DFT results

Task: estimate the DFT (r2SCAN) result for Rb2PdF3Cl (Amm2) (on the lattice of K2PdF3Cl).
Answer: mean distance to the nearest neighbour 2.222 Å and mean distance from the Rb site to its 6 nearest neighbours 2.750 Å

Q: What does hybrid DFT (HSE06) give for LiLu2RuO6 (P2_1/c, no. 14) (at the lattice parameters of LiLa2RuO6)?
A: The mean distance to the nearest neighbour is 2.038 Å and the mean distance from the Lu site to its 8 nearest neighbours is 2.481 Å.

Q: What does DFT (r2SCAN) give for HfNb2TaC4 (Pmmm, no. 47) (at the lattice parameters of TiNb2TaC4)?
A: The mean distance to the nearest neighbour is 2.208 Å and the mean distance from the Hf site to its 6 nearest neighbours is 2.238 Å.

Q: What does DFT-PBEsol give for SrLa (P4/nmm, no. 129) (at the lattice parameters of CaLa)?
A: The mean distance to the nearest neighbour is 3.577 Å and the mean distance from the Sr site to its 12 nearest neighbours is 3.855 Å.

Task: estimate the DFT (r2SCAN) result for TaV2N3 (R32, no. 155) (at the lattice parameters of TaW2N3).
Answer: mean distance to the nearest neighbour 2.190 Å and mean distance from the V site to its 6 nearest neighbours 2.201 Å

Task: estimate the DFT (r2SCAN) result for Mg2ZnAs2 (P3m1, no. 156) (-2.25% (0001) biaxial strain, out-of-plane dimension fixed).
Answer: mean distance to the nearest neighbour 2.562 Å, shortest distance from Zn to its first shell of neighbours 2.494 Å and longest distance from Zn to its first shell of neighbours 2.919 Å

Task: estimate the hybrid DFT (HSE06) result for GaAsO4 (I-4) (on the lattice of AlAsO4).
Answer: mean distance to the nearest neighbour 1.708 Å and mean distance from the Ga site to its 4 nearest neighbours 1.829 Å

Task: estimate the DFT (r2SCAN) result for CaPbHf2O6 (Imm2, no. 44) (+3% (100) biaxial strain, out-of-plane dimension fixed).
Answer: mean distance to the nearest neighbour 2.205 Å, shortest distance from Pb to its first shell of neighbours 2.638 Å and longest distance from Pb to its first shell of neighbours 2.669 Å

Task: estimate the r2SCAN+rVV10 result for h-BN (P6_3/mmc, no. 194) (strained +3% in shear between [11-20] and [1-100]).
Answer: mean distance to the nearest neighbour 1.433 Å, shortest distance from N to its first shell of neighbours 1.433 Å and longest distance from N to its first shell of neighbours 1.455 Å

Task: estimate the hybrid DFT (HSE06) result for FeNbO4 (Pnc2) (on the lattice of ScNbO4).
Answer: mean distance to the nearest neighbour 1.936 Å and mean distance from the Fe site to its 6 nearest neighbours 2.078 Å

Task: estimate the r2SCAN+D3(BJ) result for HfSn2Se6 (R-3, no. 148) (uniaxially strained by +3.6% along [11-20], zero transverse strain).
Answer: mean distance to the nearest neighbour 2.705 Å, shortest distance from Hf to its first shell of neighbours 2.702 Å and longest distance from Hf to its first shell of neighbours 2.743 Å

Q: What does DFT (r2SCAN) give for SrPtWO6 (P312, no. 149) (at the lattice parameters of BaPtWO6)?
A: The mean distance to the nearest neighbour is 2.029 Å and the mean distance from the Sr site to its 6 nearest neighbours is 2.660 Å.

Q: What does DFT-PBEsol give for Y2Cu2GeSn (P-6m2) (on the lattice of La2Cu2GeSn)?
A: The mean distance to the nearest neighbour is 2.762 Å and the mean distance from the Y site to its 12 nearest neighbours is 3.252 Å.

Q: What does DFT (r2SCAN) give for SrZnOS (P6_3mc, no. 186) (at the lattice parameters of BaZnOS)?
A: The mean distance to the nearest neighbour is 2.198 Å.

Q: What does DFT (r2SCAN) give for TiPtCu4 (F-43m) (+1.5% shear strain between [110] and [001])?
A: The mean distance to the nearest neighbour is 2.500 Å, the shortest distance from Pt to its first shell of neighbours is 2.773 Å and the longest distance from Pt to its first shell of neighbours is 2.945 Å.

Q: What does DFT (r2SCAN) give for FeGa2Te4 (P-42m, no. 111) (uniaxially strained by -3.6% along [001], zero transverse strain) (remark: not the ground state)?
A: The mean distance to the nearest neighbour is 2.611 Å, the shortest distance from Ga to its first shell of neighbours is 2.633 Å and the longest distance from Ga to its first shell of neighbours is 2.633 Å.

Q: What does r2SCAN+rVV10 give for ScInSb2S6 (R3m, no. 160) (+3% (0001) biaxial strain, out-of-plane dimension fixed)?
A: The mean distance to the nearest neighbour is 2.654 Å, the shortest distance from Sc to its first shell of neighbours is 2.520 Å and the longest distance from Sc to its first shell of neighbours is 2.816 Å.

Task: estimate the hybrid DFT (HSE06) result for wurtz-stannite CdCu2SiS4 (at the lattice parameters of MnCu2SiS4).
Answer: mean distance to the nearest neighbour 2.217 Å and mean distance from the Cd site to its 4 nearest neighbours 2.526 Å

Q: What does DFT (r2SCAN) give for CaCoOS (Cmc2_1, no. 36) (strained +4.5% in shear between [010] and [100])?
A: The mean distance to the nearest neighbour is 2.070 Å, the shortest distance from Ca to its first shell of neighbours is 2.264 Å and the longest distance from Ca to its first shell of neighbours is 2.283 Å.

Task: estimate the DFT (r2SCAN) result for Au5Ag (P-62m, no. 189) (strained +2.25% in shear between [0001] and [11-20]).
Answer: mean distance to the nearest neighbour 2.896 Å, shortest distance from Au to its first shell of neighbours 2.896 Å and longest distance from Au to its first shell of neighbours 2.969 Å

Q: What does hybrid DFT (HSE06) give for Al3B2P3As2 (R3m, no. 160) (+1.5% (0001) biaxial strain, out-of-plane dimension fixed)?
A: The mean distance to the nearest neighbour is 2.196 Å, the shortest distance from As to its first shell of neighbours is 2.082 Å and the longest distance from As to its first shell of neighbours is 2.480 Å.

Q: What does DFT (r2SCAN) give for CrRh2 (Immm, no. 71) (at the lattice parameters of MoRh2) (remark: doubtful)?
A: The mean distance to the nearest neighbour is 2.703 Å and the mean distance from the Cr site to its 12 nearest neighbours is 2.718 Å.

Q: What does DFT (r2SCAN) give for KAgTl2O2 (Cm, no. 8) (at the lattice parameters of KNaTl2O2)?
A: The mean distance to the nearest neighbour is 2.403 Å and the mean distance from the Ag site to its 3 nearest neighbours is 2.354 Å.

Q: What does DFT (r2SCAN) give for C15 TiCo2 (strained +3.6% in shear between [001] and [110])?
A: The mean distance to the nearest neighbour is 2.431 Å, the shortest distance from Co to its first shell of neighbours is 2.296 Å and the longest distance from Co to its first shell of neighbours is 2.355 Å.

Task: estimate the DFT (r2SCAN) result for Au2CaGeSe2Te2 (C2, no. 5).
Answer: mean distance to the nearest neighbour 2.531 Å and mean distance from the Ge site to its 4 nearest neighbours 2.513 Å

Task: estimate the DFT (r2SCAN) result for Rh2CuSn (Fm-3m) (on the lattice of Rh2CuGe).
Answer: mean distance to the nearest neighbour 2.571 Å and mean distance from the Sn site to its 8 nearest neighbours 2.571 Å

Task: estimate the r2SCAN+D3(BJ) result for TaWS3Te (P3m1) (+3% uniaxial strain along [1-100], other dimensions held).
Answer: mean distance to the nearest neighbour 2.496 Å, shortest distance from Ta to its first shell of neighbours 2.473 Å and longest distance from Ta to its first shell of neighbours 2.500 Å

Task: estimate the DFT (r2SCAN) result for WMoRu (P4/nmm, no. 129) (at the lattice parameters of NbMoRu).
Answer: mean distance to the nearest neighbour 2.621 Å and mean distance from the W site to its 14 nearest neighbours 2.910 Å

Task: estimate the hybrid DFT (HSE06) result for Ca2BiSbO6 (C2/m, no. 12) (at the lattice parameters of Ca2InSbO6).
Answer: mean distance to the nearest neighbour 2.026 Å and mean distance from the Bi site to its 6 nearest neighbours 2.255 Å

Task: estimate the DFT (r2SCAN) result for MgAg2GeS4 (P-42m, no. 111) (at the lattice parameters of MgAg2SnS4).
Answer: mean distance to the nearest neighbour 2.384 Å and mean distance from the Ge site to its 4 nearest neighbours 2.266 Å

Q: What does DFT (r2SCAN) give for MoN2 (P-6m2, no. 187) (+2.25% (0001) biaxial strain, out-of-plane dimension fixed)?
A: The mean distance to the nearest neighbour is 1.644 Å, the shortest distance from N to its first shell of neighbours is 1.407 Å and the longest distance from N to its first shell of neighbours is 1.407 Å.

Q: What does DFT (r2SCAN) give for Cu2SnGaP4 (I-4) (on the lattice of Cu2SnSiP4)?
A: The mean distance to the nearest neighbour is 2.281 Å and the mean distance from the Ga site to its 4 nearest neighbours is 2.338 Å.